DFT results

formula & space group & system & functional & remark & gallium-69 contact hyperfine constant [MHz] & anisotropic part (A∥ − a$_{iso}$)/2 of the ⁶⁹Ga hyperfine interaction [MHz] \\
\hline
β-Ga$_{2}$O$_{3}$ & - & carbon in an interstitial position (C$_{\mathrm{i}}$), charge +3, spin 1/2, about Cs symmetry, nucleus: Ga with 4 O at 1.79 to 1.97 Å, 2.4 Å from the atom with the most spin, mean of 2 alike & r2SCAN on HSE06 geometries & this charge is never the stable one; the isotropic part lacks core polarization; in a test radical the isotropic part was over 25% off the all-electron value & -46.7 & 3.63 \\
alpha-GaN & - & cobalt in an interstitial position (Co$_{\mathrm{i}}$), charge +2, spin 3/2, about C3v symmetry, nucleus: Ga with 4 N at 1.84 to 2.09 Å and 1 Co at 2.33 Å, 2.33 Å from the atom with the most spin, mean of 3 alike & HSE06 & the isotropic part lacks core polarization & -15.3 & 0.54 \\
InGaZnO$_{4}$ & P2/m & nitrogen-for-oxygen substitution (N$_{\mathrm{O}}$), Ga and Zn ordered in rows, charge +1, spin 1, on the O site with 2 Ga and 2 Zn at a mean 1.99 Å, about Cs symmetry, nucleus: Ga with 4 O at 1.84 to 1.88 Å, 2.67 Å from the atom with the most spin & DD-PBE0 on HSE06 geometries & this charge is never the stable one; the isotropic part lacks core polarization & -28.8 & 0.63 \\
zinc-blende GaAs & F-43m & vacancy on the gallium sublattice (V$_{\mathrm{Ga}}$), charge -2, spin 1/2, about C3v symmetry, nucleus: Ga with 4 As at 2.43 to 2.48 Å, 4.61 Å from the atom with the most spin, mean of 6 alike & DD-PBE0 on HSE06 geometries & sensitive to the k-mesh; rough, as it's sensitive to the k-mesh; the isotropic part lacks core polarization & -7.15 & -0.15 \\